Calculations on the (110) surface of Pd2AgGa [P4/mmm] (4.1 Å film) with LDA yield an E_vac − EF of 4.6 eV.
Calculations on Ni_{V} in scheelite-type ScVO4 [I4_1/a, tetragonal] (1 out of 4) with r2SCAN+rVV10 (remark: doubtful: this method may have relaxed the cell to another structure than the given one) yield a maximum local spin moment of 1.337 μB.
With PET-OMat-S+D3(BJ) (machine-learned potential), we obtain for BaCaSr2Zn2Bi4 [Cm, monoclinic] a G_Hill of 15.61 GPa, a VRH Young's modulus of 40.03 GPa, an ω_max(Γ) of the simulation cell of 165.5 cm^-1, an E_mix (ref. BaSrZnBi2 and CaSrZnBi2, both Cmc21) of 0.897 meV atom⁻¹, a ν (Hill average) of 0.282 and a speed of sound (longitudinal, polycrystalline) of 2.775 km/s.
With r2SCAN, we obtain for CoPt3Cu2 [Pmm2, orthorhombic] a magnetic moment per atom of 0.5 μB/atom.
With GFN1-xTB (tight binding), we obtain for Pb_{Li} in LiAg3Br4 [I-42m, tetragonal] (1 out of 4) (remark: doubtful: it relaxed to a cell whose proportions differ from the given one's by over 8%) a calculated max. energy gap near EF of 3.002 eV and a calculated E_gap (HOMO-LUMO) of 0.000 eV.
Calculations on TiNiSi-type LaPdSn with SOGGA (remark: doubtful: it includes the strain energy of another functional's geometry) yield an E_form of -0.9 eV/atom.
Calculations on a neutral Ru-on-Pu antisite in PuRu2 [Fd-3m] (24-atom cell) with LDA yield an average DOS within approximately ±0.4 eV of the Fermi level of 2.190 states/eV per atom, a spin polarisation near the Fermi level of 50.91 %, a net spin magnetic moment per cell of 26.51 μB and a maximum local spin moment of 4.399 μB.
With HSE06, we obtain for the (0 0 1) surface plane of CrPdAs [Pnma, orthorhombic] (11.3 Å thick layer) an E_vac − EF of 4.5 eV.